Calculated properties

compound & space group & functional & result \\
\hline
GaCoMg & I4mm & DFT-r2SCAN & formation energy -0.07 eV/atom \\
PtPd$_{2}$Nb & I4/mmm & DFT-r2SCAN & average Bader charge of Nb 1.57 e; average Bader charge of Pd -0.37 e; average Bader charge of Pt -0.84 e \\
V$_{2}$Ta$_{4}$Si$_{5}$ & Ibam & DFT-r2SCAN & (ρλ)_max (worst transport axis) 28.1 ×10⁻¹⁶ Ω m² \\
ScErNa$_{2}$Te$_{4}$ & P2/m & r²SCAN+rVV10 & m$_{e}$* 0.63 m0 \\
AgCd3Cl8 & C2/m & r²SCAN+rVV10 & average Bader charge of Ag 0.85 e; average Bader charge of Cd 1.21 e; average Bader charge of Cl -0.56 e \\
BiCoYLa$_{2}$ & P4/mmm & r²SCAN+rVV10 & La 5d contribution to N(E$_{F}$) in states per eV per La atom 0.96; La 4f contribution to N(E$_{F}$) in states per eV per La atom 0.12; Y 4d contribution to N(E$_{F}$) in states per eV per Y atom 0.74; Co 3d contribution to N(E$_{F}$) in states per eV per Co atom 0.30; Bi 6s contribution to N(E$_{F}$) in states per eV per Bi atom 0.014; Bi 6p contribution to N(E$_{F}$) in states per eV per Bi atom 0.087 \\
LiYb2F7 & Cmm2 & DFT-HSE06 & calculated band gap E$_{g}$ 6.56 eV \\
PdPb$_{2}$Br$_{6}$ & P2$_{1}$/c & r²SCAN+rVV10 & formation energy -0.84 eV/atom \\
ZnAuRuSc & Pmmm & DFT-r2SCAN & volume per atom 15.7 Å³ per atom \\
Co$_{9}$Ta$_{2}$La & R$\bar{3}$m & DFT-r2SCAN & DOS at E$_{F}$ with SOC 0.95 per eV per atom; cohesive energy per atom with spin-orbit coupling (SOC) 5.02 eV/atom \\
In$_{2}$ZnRh$_{2}$ & Immm & DFT-r2SCAN & density of states at the Fermi level 0.31 per eV per atom \\
UCr$_{2}$Rb$_{2}$S$_{6}$ & C2/m & r²SCAN+rVV10 & mean energy of the filled uranium 5f states measured from the valence band edge -0.83 eV; S 3p PDOS per atom integrated over occupied states 4.7; mean energy of the filled sulfur 3p states measured from the valence band edge -3.25 eV \\